First-principles data

A (001)-oriented surface of orthorhombic lutetium titanium oxide (Lu2TiO5) (Cmcm) (5.1 Å thick) was studied in vdW-DF, where its theoretical energy band gap equals 2.62 eV.
orthorhombic Cs2Ag4BrCl5 (Amm2) was studied in SevenNet-l3i5 (machine-learned potential), where its V/N equals 34.1 Å³/atom.
P substituting for O (site 2 of 2) in K3YB2O6 (Pnnm) (1 in 24) was studied in DFT-PBEsol, where its ΔE_sub equals 6.38 eV.
Within DFT-PBEsol, orthorhombic Sc6MnGa5 intermetallic (Immm) is found to have an average DOS within approximately ±0.4 eV of the Fermi level of 0.426 states/eV per atom, a VRH shear modulus G of 49.69 GPa, a polycrystalline Young's modulus (Hill) of 126.7 GPa, a ν (Hill average) of 0.275, an aggregate compressional wave velocity VP of 5.486 km s⁻¹ and an isotropic aggregate VS of 3.055 km s⁻¹.
Within MEAM (force field), a (10-10)-oriented surface of hexagonal ZrCu3 intermetallic (P6_3/mmc) (9.7 Å thick) is found to have a surface formation energy of 1.94 J m-2.
rhombohedral Zr4SeS7 (R3m) was studied in DFT-HSE06, where its theoretical energy band gap equals 1.09 eV.
YbAg2Si2 (I4/mmm) was studied in DFT-PBEsol, where its V/N equals 18.0 Å³/atom.
Within DFT-r2SCAN, triclinic Co4Cu3Ag3Al4 intermetallic (P-1) is found to have a V/N of 13.0 Å³/atom.